Computed values

At the BLYP+D3(BJ) level, a (100) slab of orthorhombic RbCa2Cl5 (space group Immm, No. 71) (t_film = 10.5 Å) shows a theoretical smallest direct gap of 4.450 eV.
At the HSE06 level, a thin film exposing the (100) face of Pd8SbTe2 (ca. 7 Å thick, in the ordered crystal's own setting, outermost Te sites occupied by Se) (remark: doubtful) shows a work function of 4.8 eV.
According to r²SCAN0, a neutral He interstitial in Sc5CuS8 (space group F-43m) (28-atom cell) has a theoretical widest gap near the Fermi level of 2.960 eV and a theoretical gap between filled and empty levels of 2.960 eV.
According to r²SCAN+rVV10+SOC, a (100) slab of tetragonal HfZrAg (space group P4/nmm, No. 129) (t_film = 7.7 Å) has a work function of 3.5 eV.
At the r²SCAN+rVV10 level, a neutral N monovacancy (VN) (next to 2 Al and 2 Ga) in monoclinic Ga4Al2N3P3 (space group P2, No. 3) (vs. pure elements, 24 atoms/cell) shows a formation energy of 2.9 eV.
According to r²SCAN+SOC, a Cu-for-Os substitution (CuOs) in B2 osmium monosilicide (1-in-16 replacement) has a density of states within about 0.4 eV of the Fermi level of 0.199 states/eV per atom.
According to EAM (force field), FePd8CuNi (space group Cm) has a volume of 14 Å³ per atom.
At the HSEsol level, tetragonal Ga2GeTe (space group I-42d, No. 122) shows a mean electron effective mass of 0.05 electron masses.